DFT results

r²SCAN predicts that La3 O1 Zr1 (Pm3̄m) has a resistivity ρ at 300 K of 54.4 uOhm cm.

r²SCAN gives Ag2 In1 (Cmcm) a resistivity ρ at 300 K of 6.3 uOhm cm.

r²SCAN gives Cu5 Sc1 (F4̄3m) a resistivity ρ at 300 K of 25.2 uOhm cm.

PBEsol predicts that Ba1 Ga1 Zn1 (P6₃/mmc) has a resistivity ρ at 300 K of 45.3 uOhm cm.

PBEsol gives NbCu2Ag (P4/mmm) (remark: doubtful) a resistivity ρ at 300 K of 21.6 uOhm cm.

PBEsol gives C2 Y1 Zr1 (P4/mmm) (remark: doubtful) a resistivity ρ at 300 K of 11.7 uOhm cm.

r²SCAN gives Ga2 Mg1 Rh2 Zn1 (P3̄m1) a resistivity ρ at 300 K of 19.5 uOhm cm.

r²SCAN predicts that Cu1 Ge2 Zr1 (P4/nmm) has a resistivity ρ at 300 K of 23.9 uOhm cm.

PBEsol gives Al2 Ni3 Zn1 (P4/mmm) a resistivity ρ at 300 K of 7.1 uOhm cm.

r²SCAN gives Mo1 Nb1 Si1 (Fmmm) a resistivity ρ at 300 K of 48.2 uOhm cm.

PBEsol predicts that Ta3 W1 (Fm3̄m) (constrained to the V₃W lattice) has a resistivity ρ at 300 K of 4.0 uOhm cm.

r²SCAN gives TiMoRu3Ir3 (P4mm) (on the lattice of TiMoRu3Ni3) a resistivity ρ at 300 K of 11.5 uOhm cm.